Calculated properties

We ran BEEF-vdW + harmonic transition-state theory on rescaled rev-vdW-DF2 geometries and vibrations on inward diffusion of F at the Al/Ru-terminated RuAl(110) surface (the most weakly bound atom of an adsorbed layer of 5.3 F atoms/nm² (4 per cell), with the others left on the surface, from its most stable site on the surface to that up to 2.15 Å deep) (remark: not checked against measurements) and found that its log10 of the rate constant in s⁻¹ (200 °C) is -32.7, its log10 of the rate constant in s⁻¹ (300 °C) is -24.8 and its log10 of the rate constant in s⁻¹ (400 °C) is -19.3. When the point defect Sb_Si in tungsten disilicide (WSi2) (I4/mmm, tetragonal) is calculated with DFT-r2SCAN (remark: not checked against measurements; may not be converged with the cell's size), the solution energy (against bulk Sb and bulk Si) is 2.76 eV. We ran rev-vdW-DF2 on Zr(cyclo[C(CH3)CHCCHCH])(CH3O)(MeCp)(CH3) adsorbed on Al-terminated D023-ZrAl3(110) and found that its net Bader charge on the adsorbate is -1.03 e, its work function change on adsorption (one adsorbate per 2.45 nm²) is -0.45 eV and its highest harmonic wavenumber of the adsorbate is 3155 cm-1. We ran optB88-vdW//rev-vdW-DF2 on SiF2* → SiF* + F* on Si-terminated HfSi(210) (b < c < a) (remark: not checked against measurements) and found that its reaction energy (each species adsorbed separately) is -0.08 eV. When a shorted capacitor of tetragonal (P4mm) PbZr0.5Ti0.5O3 (001) between Ni-ended NiAl(001) electrodes (17 cation planes thick, ending in (Zr,Ti)O2, ordered alloy, CsCl-type NiAl strained to fit the film, abrupt single-domain model, planes counted from the interface that the polarization points away from) is calculated with r2SCAN+rVV10 (remark: not checked against measurements), the out-of-plane polar cation-anion offset in cation plane 13 is 0.31 Å, the out-of-plane polar cation-anion offset in cation plane 14 is 0.41 Å, the out-of-plane polar cation-anion offset in cation plane 15 is 0.31 Å, the out-of-plane polar cation-anion offset in cation plane 16 is 0.39 Å and the out-of-plane polar cation-anion offset in cation plane 17 is 0.26 Å. We ran PBEsol on HSE06 geometries on the (C_O + K_i) complex in alpha-quartz silica (P3_221, trigonal) (charge 0, spin 1/2, about C1 symmetry, nucleus: Si with 3 O at 1.60 to 1.64 Å and 1 C at 1.84 Å, 1.84 Å from the atom with the most spin) and found that its net spin on the atom (in its Voronoi cell) is 0.013 electrons. We ran DFT (LDA) on a bilayer of GaSe-type GaInS2 (S-Ga-In-S from the bottom) on GaSe in AbbA BaaB stacking (sites lettered from the bottom, anions in capitals, strained to a common lattice) (remark: not checked against measurements) and found that its calculated band gap is 1.46 eV. We ran LAK on r2SCAN geometries on a Zn atom (bonded to 4 O; 3.82 Å from the defect) at an O vacancy holding two H (charge 0; as two H on metals; the missing O was bonded to 1 Ga and 3 Zn; nearest metals Zn at 2.0 Å, Ga at 2.2 Å, Zn at 2.3 Å, Zn at 2.3 Å and Ga at 3.3 Å) in amorphous Ga-Zn mixed oxide with a molar Ga-to-Zn ratio of 1:2 (remark: such values missed their lab check; a learned potential made the glass) and found that its quadrupole coupling C_Q of ⁶⁷Zn is -16.9 MHz.